First-principles data

Formula  Space group  Case  Functional  Remark  Result
single Mo atom on Se-deficient freestanding monolayer 1H-MoSe2, one Se atom removed from the top surface  -  where it lands from below  r²SCAN+rVV10  -  Bader charge of Mo 0.74 e; local magnetic moment on the Mo atom from Hirshfeld partitioning 4.07 μ_B; total spin magnetic moment 6 μ_B; distance of closest approach between Mo and Se atoms 2.57 Å; minimum Mo-Mo interatomic separation 3.20 Å
a-Al2O3 with OH coverage of 7.2 nm⁻²  -  surface Al atom (bonded to 4 O, and to C of the adsorbate; 1.5 Å below the adsorbate-free surface's top heavy atom) beside reacted ZnEt2 (split into C2H5Zn (on O) and C2H5 (on Al)), coverage 0.45 per nm²  r²SCAN+rVV10  one small patch, and a learned potential made the glass; the surface is metastable, as it has a lower form; other products may be lower  minimum Al–O bond length 1.89 Å; d_max(Al–O) 2.00 Å; Al–C bond length to the adsorbate 1.98 Å
surface-bound SiIOCH3 on silicon-terminated NbSi2(10-12)  -  -  rev-vdW-DF2  this method missed its lab check; the surface itself rearranges; some starts fell apart, so it may be short-lived  formation energy with gas-phase CH4, H2O, SiH4, HI and H2 molecules as reference -1.35 eV
SiH2F on Mo(111)  -  -  rev-vdW-DF2  -  shortest F-Mo distance (adsorbate F, surface Mo) 2.38 Å; shortest Si-Mo distance (adsorbate Si, surface Mo) 2.46 Å; shortest H-Mo distance (adsorbate H, surface Mo) 1.94 Å; F-Si bond length of the adsorbed species 1.72 Å; Si-H bond length of the adsorbed species 1.64 Å
H-terminated 4H-SiC(0001) (one H per surface Si atom)  -  reaction Si-H* + RuCp2 → Si-Ru(C5H5)* + CpH (RuCp2 = bis(cyclopentadienyl)ruthenium), 0.98 nm² cell  optB88-vdW//r²SCAN+rVV10  not checked against measurements; on the hexagonally stacked one of this polytype's two terraces  ΔE, separated reactants → separated products 1.50 eV
a-InGaZnO (In:Ga:Zn = 1:3:6)  -  Zn atom (bonded to 5 O at 1.91 to 2.27 Å), defect-free, quenched sample 1  LAK on r²SCAN geometries  such values missed their lab check; a learned potential made the glass  ⁶⁷Zn quadrupole coupling constant (C_Q) 23.3 MHz
Si-terminated Mo5Si3(110) with an adlayer of NH3  -  1.01 nm² cell  r²SCAN+rVV10//rev-vdW-DF2  not checked against measurements; a forced packing, past saturation  average adsorption energy per adsorbate at a coverage of 6.0 nm⁻² (negative if bound) -0.37 eV
zinc-blende indium arsenide  F-43m, cubic  Cr_i, in the growth that favours it most, with chemical potentials relative to the elements of -0.08 eV for Cr  r²SCAN+rVV10 with HSE06 band edges  a lower state may be missing; the defect may not keep this charge in a larger cell; not checked against measurements  formation energy E_f of the defect with charge +3 for a Fermi level at the top of the valence band 1.28 eV